DFT results

Formula & Case & Theory & CQ(¹¹B) [MHz] & Voronoi atomic spin population ρ [electrons] & s-orbital spin population in the atom's PAW sphere [electrons] & Np↑ − Np↓ in the atom's PAW sphere [electrons] \\
\hline
c-BN & N antisite on the B site, charge +1, spin 1/2, about C3v symmetry, nucleus: B with 4 N at 1.55 to 1.57 Å, 3.79 Å from the atom with the most spin, mean of 3 alike & HSE06 hybrid DFT & 0.10 & 0.004 & 0.001 & 0.003 \\